Computed values

Formula & Case & Theory & Remark & log10 of the rate constant of the forward reaction in s⁻¹ at 200 °C & log10 of the rate constant of the forward reaction in s⁻¹ at 300 °C & log10 of the rate constant of the forward reaction in s⁻¹ at 400 °C & log10 k$_b$ (s⁻¹ per site, unit coverages) at 300 °C \\
\hline
C$_2$H$_2$* → 2 CH* on O-precovered Ru(0001) (3.9 O/nm²) & simulation cell of 1.02 nm² in the surface plane & harmonic transition-state theory on r2SCAN+rVV10//rev-vdW-DF2 & the same calculation in rev-vdW-DF2 missed its lab check on clean surfaces' barriers & 3.1 & 4.8 & 6.0 & 5.0 \\